DFT results

Calculations on Ge3Si2 (space group No. 160) with GFN1-xTB (tight binding) (remark: without LO-TO splitting) yield a highest phonon wavenumber at q = 0 (without LO–TO splitting) of 381 cm-1. Calculations on Ga2AlP3 (gallium aluminum phosphide) (space group No. 9) with PBE+D3 yield a calculated band gap of 1.62 eV. With MS2, we obtain for Ga2CS (space group No. 160) (-1% uniaxial strain along [0001]) a calculated band gap of 1.10 eV. Calculations on Tl3AsSe2S (space group No. 8) with PBEsol yield a mean atomic volume of 27.1 Å3/atom. Calculations on InGaP2 (indium gallium phosphide) (space group No. 156) with GW (G0W0 from PBE) yield a calculated band gap of 1.38 eV. In the lab, Ga0.5In0.5P (alloy, F-43m) shows a band gap of 1.92 eV (298 K, totally disordered alloy, near 1:1 Ga:In). Calculations on RhCoAs (space group Pnma) (+3.6% uniaxial strain along [010]) with LDA yield a DOS near EF (about ±0.4 eV) of 0.878 states/eV per atom and a maximum site-projected spin moment of 0.000 Bohr magnetons. Calculations on AuAgSn (space group R3m) with PBEsol yield a mean atomic volume of 19.7 Å3/atom. With PBE+D3(BJ), we obtain for Sn3S5Se (space group No. 156) (-2.25% biaxial strain in the (0001) plane, other dimensions held) a calculated band gap of 0.58 eV. Calculations on Ge2Si (space group C2/m) (+0.5% biaxial strain in the (001) plane) with PBE yield an energy difference ΔE with respect to the unstrained lattice of 0.529 meV atom⁻¹ and a direction-averaged in-plane stress σip (positive for tension) of 0.744 GPa. With PBEsol, we obtain for Hf2ZrSnO8 (space group Pm) (remark: doubtful) a mh* (harmonic average over directions) of 1.841 m_0. With r2SCAN, we obtain for SnPbSeTe (space group No. 123) (-3% uniaxial strain along [001]) an energy difference ΔE with respect to the unstrained lattice of 12.24 meV atom⁻¹ and a uniaxial tensile stress (negative in compression) of -4.397 GPa. Calculations on half-Heusler ScNiBi with MACE-MPA-0 (machine-learned potential) yield an arithmetic mean of the Voigt and Reuss shear moduli of 51.21 GPa, an aggregate Young's modulus Y (VRH) of 130.5 GPa, a c11 of 167.6 GPa, a c12 of 60.92 GPa, a c44 of 49.83 GPa and a Poisson's ratio (Hill) of 0.275. With PBE, we obtain for KLiTe (potassium lithium telluride) (space group No. 129) (-2% biaxial strain in the (001) plane) a frequency of the lowest Γ-point optical mode (negative values denote imaginary frequencies) of 66.76 cm-1. With PBEsol, we obtain for Zr4TaNbMo2N8 (space group No. 42) (+3% biaxial strain in the (001) plane) a cell parameter a of 6.226 Å, a unit-cell parameter b of 11.32 Å, a lattice parameter c of 10.26 Å, a calculated density of 8.657 g/cc, a mean nearest-neighbour (NN) spacing of 2.215 Å and a shortest Nb nearest-neighbour distance of 2.208 Å. Calculations on rhombohedral KNbO3 (space group No. 160) with PBE yield a mean high-frequency relative permittivity of 5.457. In the lab, KNbO3 (Amm2) shows an electronic permittivity of 4.69. Calculations on ReMoS4 (rhenium molybdenum sulfide) (space group No. 164) (on the lattice of TaMoS4) with PBE+D3(BJ) yield a calculated band gap of 0.00 eV.